Computed values

[HSE06-D3(BJ)//r²SCAN+rVV10] H/Ge(100)-(2×1) with H-Ge-Ge-H dimers, etch step (*Ge)2(*GeH)GeF + HF(g) + HF(g) → (*Ge)2GeF2 + *GeH2 + HF(g) (HF breaking the Ge-Ge dimer bond, with a second HF as the proton's relay), 1.28 nm² cell (remark: not checked against measurements): pre-reaction coadsorption energy of the two molecules (negative values indicate binding) = -0.86 eV, ΣE(isolated products) − ΣE(isolated reactants) = -0.50 eV, energy of reaction from infinitely separated reactants to surface-bound products prior to desorption = -0.89 eV, desorption energy E_des of the volatile product = 0.39 eV
[GGA-PBEsol] polar orthorhombic (Pca21) Hf0.5Zr0.5O2 with Y on 6.25% of the cation sites and compensating vacancies on 1.56% of the O sites, (001) film at +2% biaxial strain, one quasi-random Hf15Zr15Y2O63 cell, uniform polarization reversal with the polar and spacer layers swapping roles (remark: not checked against measurements): energy of the switched state referenced to the as-built state, dopants staying on the same sites = 9.3 meV per formula unit, c-axis spontaneous polarization, half the polarization change on switching = 41.9 μC cm⁻²
[rev-vdW-DF2] OH-terminated α-Al₂O₃(0001) with 15.3 bridging OH nm⁻², band of the rock of SiH2 bonded to Cl and O (mixed with the twist of SiH2 bonded to Cl and O; one mode per cell) at the reacting site after the step O-H* + SiH2Cl2 → O-SiH2Cl* + HCl, 1.4 nm² cell (remark: such values missed their lab check in r2SCAN+rVV10; the product may have lower forms): harmonic normal-mode frequency = 651 cm-1
[HISS] N on O's site with added F near the interface of amorphous SiO₂ on amorphous InGaZnO₄ (model 2), 1.5 Å into the amorphous InGaZnO4 from interface 1 (remark: one site in one model; includes a wider rearrangement of the stack; not checked against measurements): energy gain on capture of a free F atom (positive if bound) without change of the charge state +2 = 3.67 eV, energy gain on capture of a free F atom (positive if bound) without change of the charge state +1 = 3.11 eV, energy gain on capture of a free F atom (positive if bound) without change of the charge state 0 = 3.91 eV, fluorine binding energy (positive when bound, relative to the free atom) for a midgap Fermi level in amorphous InGaZnO₄ = 3.35 eV, F binding energy with EF at the conduction band edge of a-InGaZnO₄ (free-atom reference, positive = bound) = 3.91 eV
[GGA-PBEsol] Sb substituting for Si at the Σ9 (221)[1-10] symmetric tilt grain boundary in fluorite CoSi2, one solute atom per 1.27 nm² (remark: not checked against measurements): ΔW_sep per solute atom (Rice-Wang), as-cleaved solute site, negative for embrittlement = -1.34 eV
[GGA-PBEsol] polar orthorhombic HfO₂ doped with 50% Zr (cation-site basis), dopant-ordered by filling adjacent cation planes perpendicular to the Pca2_1 c axis in turn, stress-free, Hf16Zr16O64 cell, single domain, axis 1 the long one and 3 along the polarization as counted from fluorite (remark: not checked against measurements): piezoelectric coefficient e33 = -1.44 C/m2, piezoelectric coefficient e31 = -1.54 C/m2, piezoelectric coefficient e32 = -1.58 C/m2, piezoelectric coefficient e15 = -0.24 C/m2, piezoelectric coefficient e24 = 0.74 C/m2
[rev-vdW-DF2] pristine (111) facet of Cu, ordered monolayer of the thiol C4H10S (R-SH → RS* + ½ H2, R = butyl), 5.21 molecules per nm², 2 per cell (remark: not checked against measurements): work function of the unfunctionalized surface = 5.07 eV
[transition-state theory on rev-vdW-DF2//r²SCAN+rVV10] clean (110) surface of tungsten, reaction [C5HF6O2]* + Mo(CO)6 → [C5HF6O2]Mo(CO)5* + CO at a full inhibitor layer of hexafluoroacetylacetone (enol) (bound by Hhfac → C5HO2F6* + ½ H2; 2.0 per nm²), 1.48 nm² cell, gas at 10 Pa (remark: not checked against measurements; from a constrained structure, not a true saddle; the top may be a constrained point on the way into the layer; with estimated vibrations): Arrhenius activation energy for reaction from the adsorbed state (250 °C) = 1.09 eV, base-10 logarithm of the unimolecular rate constant from the adsorbed state in s⁻¹ at 250 °C = 3.0, log10(k_rev/s⁻¹) at 250 °C = 6.7, lg of the reactive collision probability at the surface at 250 °C = -11.4